The band of the O-C stretch of CH3 bonded to O (the 3rd highest in wavenumber of 3 such; one mode per cell) at the reacting site after the step O-H* + Hf(OMe)4 → O-Hf(OMe)3* + MeOH on OH-terminated α-cristobalite SiO₂(101) with 4.9 single Si-OH groups per nm² (simulation cell of 1.6 nm²) was studied in DFT (PBEsol) (remark: such values missed their lab check in r2SCAN+rVV10; the product may have lower forms), where its vibrational frequency in the harmonic approximation equals 1066 cm⁻¹.
A H–vacancy defect pair (Hᵢ–Va_O) in alpha-SnO (charge +1, Cs but nearly D2d symmetry, local vibrational mode: the highest of 3) was studied in HSE06 at r2SCAN's lattice (remark: the H fills the vacancy), where its harmonic wavenumber for a supercell of 72 lattice sites with single-k-point sampling equals 870 cm⁻¹.
The band of the O-H stretch of hydrogen-bonded OH bonded to two Hf (the 2nd highest in wavenumber of 3 such; one mode per cell) at the reacting site before the step O-H* + (O)2HfCl2* → (O)3HfCl* + HCl (earlier: HfCl4 binds at O-H and loses Cl as HCl, then the grafted group loses Cl as HCl to another O-H; one surface proton had also moved) on hydroxylated monoclinic HfO2(001), with 7.6 bridging OH per nm² (1.1 nm² cell) was studied in r2SCAN+rVV10 (remark: such values missed their lab check in r2SCAN+rVV10), where its vibrational frequency in the harmonic approximation equals 3321 cm⁻¹ and its ω_harm (D in place of H) equals 2419 cm⁻¹.
Within DFT (PBEsol), the band of the umbrella of CH3 bonded to C (3 modes per cell) at the reacting site before the step O-SiH2(NHtBu)* + H2O → O-SiH2(OH)* + tBuNH2 (earlier: SiH2(NHtBu)2 binds at O-H and loses NHtBu as tBuNH2) on amorphous InGaZnO₄ surface with 6.9 OH groups per nm² (simulation cell of 1.2 nm²) (remark: such values missed their lab check in r2SCAN+rVV10; one small patch, and a learned potential made the glass) is found to have an intensity-weighted ⟨ν̃_harm⟩ of 1330 cm⁻¹.
Within rev-vdW-DF2, the band of the Mo-O stretch of O bonded to Mo (one mode per cell) at the reacting site after the step Si-H* + MoOCl4 → Si-MoOCl3* + HCl on H-saturated Si(100)-2×1 (two H per dimer, one on each Si) (simulation cell of 1.2 nm²) (remark: the product may have lower forms) is found to have a vibrational frequency in the harmonic approximation of 981 cm⁻¹.
Within r2SCAN+rVV10, the band of the bend of SiH bonded to three Ru (the higher in wavenumber of 2 such; one mode per cell) at the reacting site after the step SiH3(NiPr2) → SiH3* + NiPr2* on bare (0001)-oriented Ru (simulation cell of 1.0 nm²) (remark: such values missed their lab check in r2SCAN+rVV10; the product may have lower forms) is found to have a vibrational frequency in the harmonic approximation of 616 cm⁻¹ and an ω_harm (D in place of H) of 456 cm⁻¹.
A C–Al defect pair (C_O–Al_Zr) in ordered Hf₀.₅Zr₀.₅O₂ (No. 7) (polar orthorhombic phase, Hf and Zr in alternate (001) planes, charge +3, at a 3-fold site of O, C1 symmetry, local vibrational mode: the 3rd highest of 3) was studied in HSE06 at r2SCAN's lattice (remark: its lab check passed, but had no case like this; may lie within the host's longitudinal optical band), where its vibrational frequency in the harmonic approximation equals 823 cm⁻¹.
Within DFT (PBEsol), the band of the antisymmetric deformation of CH3 bonded to N (12 modes per cell) at the reacting site after the step N-H* + Hf(NMe2)4 → N-Hf(NMe2)3* + HNMe2 on β-Si3N4(10-10) with 4.5 NH2 and 4.5 NH per nm² (1.3 nm² cell) (remark: such values missed their lab check in r2SCAN+rVV10; the product may have lower forms) is found to have an intensity-weighted ⟨ν̃_harm⟩ of 1411 cm⁻¹.
A vacancy–P defect pair (Va_Zr–P_Si) in ZrSiO₄ (No. 141) (charge -1, C1 symmetry, local vibrational mode: the 3rd highest of 3 found about its light atoms, in a phonon gap) was studied in r2SCAN meta-GGA (remark: its lab check passed, but had no case like this), where its vibrational frequency in the harmonic approximation equals 718 cm⁻¹ and its harmonic vibrational frequency with ¹⁸O substituted for ¹⁶O at the defect O atom equals 710 cm⁻¹.
Within r2SCAN meta-GGA, a Si–Ga defect pair (Si_Ge–Ga_Ge) in diamond-cubic Ge (No. 227) (at the measured lattice, charge -1, C3v symmetry, local vibrational mode: the highest of 2, mainly a stretch of Ga-Si) is found to have a vibrational frequency in the harmonic approximation of 389 cm⁻¹, a harmonic wavenumber for a supercell of 64 lattice sites with single-k-point sampling of 393 cm⁻¹ and a harmonic vibrational frequency with silicon-30 substituted for the defect's silicon-28 atom of 379 cm⁻¹.
A Mn–Li defect pair (Mn_Ga–Li_Ga) in wurtzite GaN (charge 0, Cs symmetry, local vibrational mode: the 3rd highest of 7, mostly of atoms other than the defect's Li, in a phonon gap) was studied in RPBE at r2SCAN's lattice (remark: its lab check passed, but had no case like this), where its vibrational frequency in the harmonic approximation equals 496 cm⁻¹.
A N–C defect pair (N_C–C_Si) in beta-SiC (3C polytype, charge 0, C3v symmetry, local vibrational mode: the only one, mostly of atoms other than the defect's C and N, 2-fold degenerate, in a phonon gap) was studied in r2SCAN meta-GGA (remark: its lab check passed, but had no case like this), where its vibrational frequency in the harmonic approximation equals 717 cm⁻¹.
Within r2SCAN+rVV10, the band of the antisymmetric Al-O stretch of OH bonded to three Al (mixed with the bend of OH bonded to Al; motion of the slab's own bonds; 9 modes per cell) on hydroxylated α-Al₂O₃(0001) slab bearing 5.1 terminal and 5.1 bridged OH per square nanometer of surface (simulation cell of 1.4 nm²) (remark: such values missed their lab check in r2SCAN+rVV10) is found to have an intensity-weighted ⟨ν̃_harm⟩ of 630 cm⁻¹ and an ω_harm (D in place of H) of 625 cm⁻¹.
Within rev-vdW-DF2, the band of the symmetric Ir-Si stretch of SiH2 bonded to three Ir (mixed with the rock of SiH2 bonded to three Ir; bend of IrH bonded to 9 Ir and Si; one mode per cell) at the reacting site before the step SiH3* → SiH2* + H* (earlier: SiH4 dissociates at its bond to H) on bare (111)-oriented Ir (simulation cell of 1.0 nm²) (remark: such values missed their lab check in r2SCAN+rVV10; one H had left the Si atom beforehand, which the equation doesn't show) is found to have a vibrational frequency in the harmonic approximation of 317 cm⁻¹.
Within DFT (PBEsol), the band of the symmetric N-C stretch of CH3 bonded to N (one mode per cell) at the reacting site after the step SiMe3(NMe2) → SiMe3* + NMe2* on bare (110)-oriented W (simulation cell of 1.1 nm²) (remark: such values missed their lab check in r2SCAN+rVV10; the product may have lower forms) is found to have a vibrational frequency in the harmonic approximation of 914 cm⁻¹.
Within HSE06 at r2SCAN's lattice, a H–vacancy defect pair (Hᵢ–Va_As) in zinc-blende AlAs (charge +2, C3v symmetry, local vibrational mode: the 2nd highest of 3, a bend or wag of H across its bond to Al, 2-fold degenerate) is found to have a harmonic wavenumber for a supercell of 64 lattice sites with single-k-point sampling of 549 cm⁻¹.
A vacancy–P defect pair (Va_Ge–P_Ge) in hexagonal GeO₂ (charge -1, C1 symmetry, local vibrational mode: the 2nd highest of 6 found about its light atoms, mainly a stretch of O-P) was studied in r2SCAN meta-GGA (remark: its lab check passed, but had no case like this; further local modes may be missing; may lie within the host's longitudinal optical band), where its vibrational frequency in the harmonic approximation equals 1003 cm⁻¹.
P on In's site next to Sn on In's site in zinc-blende InP (F-43m) (charge +1, Cs symmetry, local vibrational mode: the 3rd highest of 11, mostly of atoms other than the defect's P, in a phonon gap) was studied in RPBE at r2SCAN's lattice (remark: its lab check passed, but had no case like this), where its harmonic wavenumber for a supercell of 64 lattice sites with single-k-point sampling equals 283 cm⁻¹.
Within HSE06 at r2SCAN's lattice, Li on Al's site next to interstitial H in wurtzite AlN (P63mc) (charge -1, C3v symmetry, local vibrational mode: the 2nd highest of 2, mostly of atoms other than the defect's H and Li, in a phonon gap) (remark: its lab check passed, but had no case like this) is found to have a vibrational frequency in the harmonic approximation of 599 cm⁻¹.
The band of the bend of CH bonded to two C and Co (the 5th highest in wavenumber of 6 such; 2 modes per cell) at the reacting site after the step CoCp(CO)2 → Co(C5H5)(CO)* + CO* on bare (111)-oriented Rh (simulation cell of 1.0 nm²) was studied in r2SCAN+rVV10 (remark: such values missed their lab check in r2SCAN+rVV10; the product may have lower forms), where its intensity-weighted ⟨ν̃_harm⟩ equals 929 cm⁻¹ and its ω_harm (D in place of H) equals 752 cm⁻¹.
Within r2SCAN+rVV10, the band of the symmetric Mo-C stretch of CH2 bonded to C and three Mo (mixed with the skeletal bend at CH2 bonded to C and three Mo; skeletal bend at Mo bonded to C and 10 Mo; one mode per cell) at the reacting site after the step ZnEt2 → ZnEt* + Et* on bare Mo(110) (1.1 nm² cell) (remark: such values missed their lab check in r2SCAN+rVV10; the product may have lower forms) is found to have a vibrational frequency in the harmonic approximation of 441 cm⁻¹ and an ω_harm (D in place of H) of 409 cm⁻¹.
Within HSE06 at r2SCAN's lattice, an Y–N defect pair (Y_Zr–N_O) in monoclinic ZrO₂ (No. 14) (charge +3, at a 3-fold site of O, C1 symmetry, local vibrational mode: the 2nd highest of 2, an asymmetric O-N-O stretch) (remark: its lab check passed, but had no case like this) is found to have a vibrational frequency in the harmonic approximation of 1035 cm⁻¹.
A Si–Ge defect pair (Si_Y–Ge_Y) in C-type Y₂O₃ (charge -2, C1 symmetry, local vibrational mode: the 3rd highest of 3, mainly a stretch of O-Si) was studied in HSE06 at r2SCAN's lattice (remark: its lab check passed, but had no case like this), where its vibrational frequency in the harmonic approximation equals 721 cm⁻¹.